IrCoNi2Al4 (I4mm), (100) surface, 4.0 Å film; HSE; calculated VBM–CBM gap 0.0 eV
orthorhombic Pd₃Te₂ (palladium telluride) (Cmcm), (110) surface, film 11.1 angstroms in thickness; HSE; calculated VBM–CBM gap 0.0 eV
triclinic Mg₄As₃P₅ (P1); HSE; calculated VBM–CBM gap 2.0 eV
orthorhombic Sc₂Ru₃Al intermetallic (Cmmm), (010) surface, film 19.7 angstroms in thickness; HSE; calculated VBM–CBM gap 0.0 eV
tetragonal HfZr₂TiN₄ (hafnium zirconium titanium nitride) (P4mm), (110) surface, film 4.5 angstroms in thickness; optB88-vdW; calculated VBM–CBM gap 0.0 eV
orthorhombic Ti₂NbCo₃ intermetallic (Imma); HSE; calculated VBM–CBM gap 0.0 eV
MgTiIrAl (F-43m), (110) surface, 4.4 Å film; HSE12; calculated VBM–CBM gap 0.5 eV
tetragonal MoAl₄ intermetallic (I4/m); HISS; calculated VBM–CBM gap 0.0 eV
rhombohedral SnSiS₃ (R3c); AK13; calculated VBM–CBM gap 1.5 eV
β-cristobalite-type GeO₂ (I4̄2d), (110) surface, film 9.0 angstroms in thickness; PBE0@PBE; calculated VBM–CBM gap 5.0 eV; vs experimental value: bulk GeO2 (rutile, P42/mnm): band gap = 4.68 eV
monoclinic In₂Te₅ (indium telluride) (C2/m), atomically thin sheet, N = 3 layers; HSE06+D3; calculated VBM–CBM gap 1.5 eV
monoclinic Cu₂HfSe₃ (copper hafnium selenide) (P2₁/m); HSE06+D3(BJ); calculated VBM–CBM gap 1.1 eV
Ti4CO5 (C2/m), (100) surface, 12.2 Å film; HISS; calculated VBM–CBM gap 0.0 eV
Zr2InAl (I-4m2), (100) surface, 6.2 Å film; r2SCAN+D3(BJ)-ATM; calculated VBM–CBM gap 0.0 eV
InGa2BNP3 (P1); vdW-DF2; calculated VBM–CBM gap 0.3 eV
Ti₂NbC (titanium niobium carbide), (100) surface slab, ~10 Å thick, indexed on the ordered crystal's axes, outermost Ti replaced by Hf; HSE12s; calculated VBM–CBM gap 0.0 eV
monoclinic Sn₃Si₄C₃ (Cm); HSE; calculated VBM–CBM gap 0.0 eV
PrTeCl (P4/nmm), (100) surface, 6.6 Å film; PBEsol+SOC; calculated VBM–CBM gap 0.0 eV
tetragonal FePt₂Ga intermetallic (I4/mmm), (100) surface, film 3.9 angstroms in thickness; HSE; calculated VBM–CBM gap 0.0 eV
IrPt intermetallic, (001) surface slab, slab thickness of about 8 Å; HISS; calculated VBM–CBM gap 0.0 eV
La2PdGa10 (I4/mmm); HSE; calculated VBM–CBM gap 0.0 eV
monoclinic Ge₂CSn₃Si₂ (Cm); HSE; calculated VBM–CBM gap 0.4 eV
BaPdS₂ (barium palladium sulfide), (110) surface slab, thickness of about 11 Å, with substitution of the outermost Ba by Pb; HSE; calculated VBM–CBM gap 1.6 eV
Sb4Se3Te3 (Cm), sheet, 2 layers; r2SCAN+D3(BJ); calculated VBM–CBM gap 0.5 eV; vs experimental value: bulk Sb2Se1.5Te1.5 (alloy): optical gap = 0.09 eV (optical properties)